Formula & Symmetry & System & Theory & Remark & Result \\
\hline
Ir(111), with a quarter layer of O in fcc hollows (2×2) & - & surface O atom (bonded to Ir, and to Ti of the adsorbate; 0.8 Å above the adsorbate-free surface's top heavy atom) beside reacted TiBr4 (split into Br3Ti (on Ir and O) and Br (on Ir)), coverage 0.98 per nm² & r2SCAN+rVV10 & other products may be lower & bond length d(O-Ir) 2.03 angstrom; surface–adsorbate O–Ti bond length 1.76 angstrom \\
clean Mo(110) & - & band of the antisymmetric deformation of CH3 bonded to Mo and Si (mixed with the umbrella of CH3 bonded to Mo and Si; the lower in wavenumber of 2 such; one mode per cell) at the reacting site after the step SiHMe3 → SiMe3* + H*, cell area 1.1 nm² & rev-vdW-DF2 & not checked against measurements; the product may have lower forms & IR intensity per cell with the field normal to the surface 0.0 km/mol \\
VSi$_2$ (vanadium disilicide) & P6$_2$22 & fluorine trapped by the vanadium vacancy, F in 3-fold Si coordination & r2SCAN & - & Bader charge on F -0.96 e; F Bader volume 9.5 Å3 \\
SiClF adsorbed on the Si-terminated HfSi(210) surface (b < c < a) & - & - & rev-vdW-DF2 & - & shortest adsorbate-surface Si-Si bond length 2.44 angstrom; shortest interfacial Si–Hf bond, adsorbate Si to surface Hf 2.57 angstrom; shortest interfacial Cl–Hf bond, adsorbate Cl to surface Hf 2.62 angstrom; F–Si bond length in the adsorbate 1.62 angstrom; Si–Cl bond length in the adsorbate 2.28 angstrom \\
amorphous form of HfF$_4$ & - & ligand transfer F* + TiCl4 → Cl* + TiFCl3, which hands Cl to a top Hf atom (originally bonded to 6 F), 1.39 nm² surface cell & HSE06-D3(BJ)//r2SCAN+rVV10 & r2SCAN+rVV10 missed its lab check on barriers; a higher saddle may lie on the way; a lower path may exist; one site of one small amorphous model & activation barrier relative to the adsorbed state 0.11 eV; energy of the transition state relative to the isolated reactants -0.77 eV; barrier for the reverse step, starting from the adsorbed products 0.06 eV \\
added Fe atom in organosilicate glass (SiCOH), methyl-to-silicon ratio 2:3 & - & net charge 0, mean of per-cell minimum-energy sites & DD-PBE0 on r2SCAN geometries & not checked against measurements; the glass is a bond-switching model & solution energy relative to an isolated Fe atom -0.57 eV \\
C (carbon) & Fd$\bar{3}$m & Mo substitutional (Mo$_{C}$), charge 0, spin 1, about Td symmetry, nucleus: C with 4 C at 1.52 to 1.54 Å, 5.07 Å from the atom with the most spin, mean of 12 alike & r2SCAN on HSE06 geometries & in a test radical the isotropic part was over 25% off the all-electron value & ¹³C isotropic hyperfine parameter a$_{iso}$ 0.99 MHz; axial component b of the carbon-13 hyperfine tensor (A∥ = a + 2b) 0.14 MHz \\
wurtzite gallium mononitride & - & O–Fe defect pair (O$_{N}$–Fe$_{Ga}$), charge 0, spin 2, about Cs symmetry, nucleus: O with 3 Ga at 1.96 to 1.98 Å and 1 Fe at 2.20 Å, part of the defect, 2.2 Å from the atom with the most spin & HSE06 & - & ¹⁷O principal hyperfine coupling constant (smallest in magnitude) -6.59 MHz; principal component of A(¹⁷O) with the second-largest magnitude -7.75 MHz; ¹⁷O principal hyperfine coupling constant (largest in magnitude) -11.6 MHz; core-polarization contribution to the ¹⁷O isotropic hyperfine coupling constant 1.00 MHz \\
interstitial chlorine in amorphous gallium zinc oxide (Ga:Zn = 2:1) & - & charge -1, as a chloride ion, with Cl bonded to Zn at 2.31 Å, Zn at 2.40 Å & r2SCAN & a learned potential made the glass & highest local vibrational mode frequency of the defect (harmonic, frozen host) 291 cm⁻¹; AIM charge q(Cl) of that atom -0.64 e \\
Si(100)-(2×1) surface with every surface dimer terminated by one Br per atom & - & 1.18 nm² surface cell & r2SCAN+rVV10 & - & highest occupied state of the slab's upper half relative to the vacuum level -5.92 eV; local LUMO energy in the slab's upper half (vacuum level as zero) -4.67 eV \\
vitreous LaAlO$_3$ & - & reaction La-O + HCl → La-Cl + H-O of one molecule with one La-O bond, lowest identified by screening such bonds & PBE0-D3(BJ) on r2SCAN+rVV10 geometries & the same calculation in r2SCAN+rVV10 missed its lab check on reaction energies; a learned potential made the glass; the search is unsure in glasses with a metal & ΔE$_{rxn}$ (vs. free molecule + empty glass, negative = favourable) -1.75 eV \\
hydroxylated bixbyite In$_2$O$_3$(111) with 3.4 bridging OH/nm² & - & reaction O-InMe(dmp)* + H2O → O-In(OH)(dmp)* + CH4 (co-reactant's ligand exchange; following O-H* + InMe2(dmp) → O-InMe(dmp)* + CH4; the grafted In is bonded to one O and one OH of the surface; dmp = 3-dimethylaminopropyl), 1.78 nm² surface cell & HSE06-D3(BJ)//r2SCAN+rVV10 & r2SCAN+rVV10 missed its lab check on barriers; a higher saddle may lie on the way; the barrier may be largely the molecule's release from another site; the saddle covers only part of the step & activation barrier relative to the adsorbed state 1.56 eV; apparent activation energy (TS relative to the separated reactants) 0.48 eV; ΔE‡_rev (adsorbed products) 1.25 eV \\